Calculated properties

Formula; Space group; System; Method; Remark; Result
Na₄Ag₄SeSTe₂; I4mm, No. 107; (001) in-plane biaxial strain of +3.6%; DFT (PBEsol); doubtful: the gap is so narrow that the bands may be crossed or inverted; calculated smallest valence-to-conduction band gap at the same k-point 0.123 eV
MnCoPt; I4mm, No. 107; (100) in-plane biaxial strain of +1.5%; DFT (PBEsol); -; cell volume per atom 12.6 Å^3/atom
GaSc2N3; P3m1; -; DFT-LDA; -; harmonic average of the effective mass of holes over crystal directions 3.406 mₑ
Mg2Co3Pt3C2; P-4m2; -; DFT (PBEsol); -; magnetic moment 0.30 Bohr magnetons per atom
Na2AuP; Cmcm; +1% uniaxial strain along [001]; DFT (PBE); -; "first-shell P bond distance (max.) 2.406 Å; ⟨ε⊥⟩ -0.234 %"
TiNi2In; Fm-3m; -; r2SCAN meta-GGA; -; "DOS near EF (about ±0.2 eV) 0.827 states/eV per atom; avg. Fermi velocity vF 3.061 10⁵ m/s"
NdFeAuSi3; P-6m2; -; PET-OMat-S (machine-learned potential); -; formation enthalpy -0.28 eV per atom
CrNbCN; R3m, No. 160; -; DFT (PBE); -; magnetic moment 0.48 Bohr magnetons per atom